Computed values

Within r2SCANh, neutral Oᵢ in O3-type NaCoO₂ (28-atom supercell) is found to have a calculated largest Eg near the Fermi energy of 3.234 eV and a calculated ε(lowest unoccupied) − ε(highest occupied) of 3.234 eV. Within DFT-PBEsol, SrBiSbO6 [P312] is found to have a longitudinal wave velocity of the polycrystalline aggregate of 4.772 km/s, a S-wave velocity of the polycrystalline material of 2.561 km/s and an elastic Debye temperature θD of 343.5 K. orthorhombic BiSbS₂I₂ [Pmc2₁, no. 26] was studied in PBE+D3(BJ), where its a-axis lattice constant equals 4.105 angstrom, its lattice parameter b equals 10.15 angstrom, its unit cell dimension c equals 8.449 angstrom, its crystallographic density Dx equals 6.120 g/cc, its average nearest-neighbour interatomic distance equals 2.766 angstrom and its mean nearest-neighbour (NN) distance of antimony for a coordination number of 3 equals 2.631 angstrom. A thin film exposing the (100) face of VO₂ (about 11 Å thick, with selenium in place of the outermost oxygen) was studied in DFT-PBE, where its WF equals 4.89 eV. HfZrN [Pmn21] was studied in DFT (LDA), where its calculated band gap Eg equals 0.00 eV. the (001) alpha-CsReO₄ surface [I4₁/amd, no. 141] (slab thickness = 7.3 Å) was studied in SevenNet-0 (machine-learned potential), where its γ_surf equals 0.13 J/m². GaVC2 [P3m1] was studied in SevenNet-l3i5 (machine-learned potential), where its lowest q = 0 optical phonon frequency ν_opt (minus sign if imaginary) equals 65.38 1/cm. Within EAM (force field), orthorhombic Fe₂CoPd [Pmma, no. 51] (remark: doubtful: it relaxed to a cell whose proportions differ from the given one's by over 8%) is found to have a volume per atom of 12.2 Å³ per atom. the (010) orthorhombic SnGeN₂ surface [Ima2, no. 46] (slab thickness = 3.9 Å) was studied in DFT-PBE, where its γ_surf equals 0.96 J/m². The (10-10) surface of NbC [P63/mmc] (8.0 Å film) was studied in DFT-PBE, where its near-Fermi-level density of states (DOS, window half-width ≈ 0.2 eV) equals 0.469 states/eV per atom. the (112̄0) wurtzite BN surface (slab thickness = 5.1 Å) was studied in DFT (LDA) (remark: doubtful: it includes the strain energy of another functional's geometry), where its γ_surf equals 2.71 J/m². Au(Ir) (site 2 of 2) in tetragonal VIr₃ [I4/mmm, no. 139] (on 1 of 24 sublattice sites) was studied in r2SCAN+SOC, where its near-Fermi-level density of states (DOS, window half-width ≈ 0.4 eV) equals 0.731 states/eV per atom.